DFT results

Within PET-OMAD-S+D3(BJ) (machine-learned potential), rhombohedral YInAl2O6 in R32 (ε_biax = -1% in the (0001) plane) is found to have an E_strain of 3.088 meV atom⁻¹ and a mean in-plane stress (negative in compression) of -5.109 GPa. Within PBE+D3(BJ), orthorhombic TiF2Br2 in Cmmm (ε_biax = +1% in the (010) plane) is found to have an E_strain of 1.632 meV atom⁻¹ and a mean in-plane stress (negative in compression) of 1.430 GPa. monoclinic Zn2ZrTiO6 in C2/m (ε_biax = +1% in the (001) plane) was studied in rigid-ion Morse (force field), where its E_strain equals 2.008 meV atom⁻¹ and its mean in-plane stress (negative in compression) equals 2.573 GPa. Within SevenNet-l3i5 (machine-learned potential), orthorhombic PtNiSi2 in Pmc21 (ε_biax = -1.5% in the (100) plane) is found to have an E_strain of 3.662 meV atom⁻¹ and a mean in-plane stress (negative in compression) of -2.877 GPa. tetragonal Sr2TiMnO6 in P4/mmm (ε_biax = -1.6% in the (001) plane) was studied in SevenNet-l3i5 (machine-learned potential) (remark: not the ground state), where its E_strain equals 4.860 meV atom⁻¹ and its mean in-plane stress (negative in compression) equals -4.136 GPa. monoclinic ZrTiO4 in P2/c (ε_biax = -1% in the (010) plane) was studied in MACE-MPA-0 (machine-learned potential), where its E_strain equals 1.673 meV atom⁻¹ and its mean in-plane stress (negative in compression) equals -2.013 GPa. cubic CaB6 in Pm-3m (uniaxially strained by -2.25% along [001], zero transverse strain) was studied in MACE-MPA-0+D3(BJ) (machine-learned potential), where its E_strain equals 5.908 meV atom⁻¹ and its axial stress under uniaxial loading (tensile positive) equals -8.757 GPa. Within DFT (PBEsol), cubic Sn4Ge3C in P-43m ([111] axis strained uniaxially by -1.2%) is found to have an E_strain of 1.198 meV atom⁻¹ and an axial stress under uniaxial loading (tensile positive) of -1.177 GPa. orthorhombic TaNbCN in Pmm2 ([010] axis strained uniaxially by +1%) was studied in PET-OMat-S (machine-learned potential), where its E_strain equals 2.355 meV atom⁻¹ and its axial stress under uniaxial loading (tensile positive) equals 6.598 GPa. Within MS2, SnSi3 in P-4m2 (+3.6% shear strain between [100] and [001]) is found to have an E_strain of 5.942 meV atom⁻¹ and a τ_shear of 2.267 GPa. 3C-SiC (ε_biax = +1.5% in the (110) plane) was studied in PBEsol+D3(BJ), where its E_strain equals 7.801 meV atom⁻¹ and its mean in-plane stress (negative in compression) equals 8.281 GPa. HfNbO4 in Pmmn (+1% biaxial strain in the (001) plane) was studied in DFT (PBE), where its E_strain equals 3.800 meV atom⁻¹ and its mean in-plane stress (negative in compression) equals 5.332 GPa. hexagonal LaFe3Si2 in P6/mmm (ε_biax = +1.2% in the (0001) plane) was studied in DFT (PBE) (remark: doubtful), where its E_strain equals 2.791 meV atom⁻¹. orthorhombic MgZn2O3 in Cmc21 (ε_biax = -1.5% in the (001) plane) was studied in DFT (PBE), where its E_strain equals 3.791 meV atom⁻¹ and its mean in-plane stress (negative in compression) equals -3.188 GPa. monoclinic Sr4CuCoN4 in C2/m (ε_biax = +1% in the (001) plane) was studied in DFT (PBEsol), where its E_strain equals 1.388 meV atom⁻¹. Within DFT (PBEsol), orthorhombic In3GaPSb3 in Pmm2 (+2.25% equibiaxial strain in (001), other strain components zero) is found to have an E_strain of 10.09 meV atom⁻¹ and a mean in-plane stress (negative in compression) of 2.227 GPa. antifluorite K2Se in Fm-3m (ε_biax = -1.5% in the (001) plane) was studied in DFT (PBEsol), where its E_strain equals 1.871 meV atom⁻¹ and its mean in-plane stress (negative in compression) equals -0.525 GPa. Within DFT (PBEsol), hexagonal Na4CaCS in P-6m2 (+3% shear deformation between [11-20] and [0001]) is found to have an E_strain of 0.542 meV atom⁻¹ and a τ_shear of 0.269 GPa. rhombohedral PtNi2TeO6 in R3 ([11-20] axis strained uniaxially by -1.6%) was studied in MACE-MPA-0 (machine-learned potential), where its E_strain equals 1.226 meV atom⁻¹ and its axial stress under uniaxial loading (tensile positive) equals -2.062 GPa. monoclinic PbGe2SiO8 in C2 ([100] axis strained uniaxially by -0.5%) was studied in DFT (PBE), where its E_strain equals 0.061 meV atom⁻¹ and its axial stress under uniaxial loading (tensile positive) equals -0.104 GPa. Within DFT (PBE), tetragonal HfTiN2 in P4/mmm (ε_biax = +3% in the (001) plane) (remark: doubtful) is found to have an E_strain of 32.08 meV atom⁻¹. Within DFT (PBE), Ca6N2SbAs in Fm-3m (-1.2% biaxial strain in the (110) plane) is found to have an E_strain of 3.065 meV atom⁻¹ and a mean in-plane stress (negative in compression) of -1.776 GPa. tetragonal LiGdOS in P4/nmm (ε_biax = +0.5% in the (001) plane) was studied in MACE-MPA-0 (machine-learned potential), where its E_strain equals 0.444 meV atom⁻¹ and its mean in-plane stress (negative in compression) equals 0.866 GPa. Within DFT (PBE), trigonal Ag8Cu7Al in P3m1 ([11-20] axis strained uniaxially by +1.5%) is found to have an E_strain of 0.571 meV atom⁻¹ and an axial stress under uniaxial loading (tensile positive) of 0.940 GPa. monoclinic Ni2GeSi in P21/m (ε_biax = -0.8% in the (100) plane) was studied in DFT (PBEsol) (remark: doubtful), where its E_strain equals 1.123 meV atom⁻¹. Within DFT (PBEsol), tetragonal GeScBiTe4 in I-4m2 ([001] axis strained uniaxially by +1%) is found to have an E_strain of 1.044 meV atom⁻¹ and an axial stress under uniaxial loading (tensile positive) of 1.047 GPa. Within MACE-MPA-0 (machine-learned potential), tetragonal SnSi4C5 in I-4m2 (+3.6% shear deformation between [100] and [001]) is found to have an E_strain of 7.419 meV atom⁻¹ and a τ_shear of 5.735 GPa. Within PET-OMat-S (machine-learned potential), hcp Ag in P63/mmc (ε_biax = +1.5% in the (0001) plane) is found to have an E_strain of 3.296 meV atom⁻¹ and a mean in-plane stress (negative in compression) of 1.862 GPa. rhombohedral La2PbTiO6 in R-3 (ε_biax = +1.2% in the (0001) plane) was studied in MACE-MPA-0+D3(BJ) (machine-learned potential), where its E_strain equals 4.186 meV atom⁻¹ and its mean in-plane stress (negative in compression) equals 3.692 GPa. tetragonal Sn5SSeTe3 in I4mm (ε_biax = +3% in the (110) plane) was studied in DFT (PBE), where its E_strain equals 12.95 meV atom⁻¹ and its mean in-plane stress (negative in compression) equals 2.033 GPa. Within DFT (PBE), monoclinic Pb2Sn2SeSTe2 in Pm (ε_biax = +1% in the (001) plane) is found to have an E_strain of 1.182 meV atom⁻¹ and a mean in-plane stress (negative in compression) of 0.631 GPa. orthorhombic MnFeCo2Ni4 in Pmm2 (ε_biax = +1.5% in the (001) plane) was studied in MEAM (force field), where its E_strain equals 3.769 meV atom⁻¹ and its mean in-plane stress (negative in compression) equals 3.491 GPa.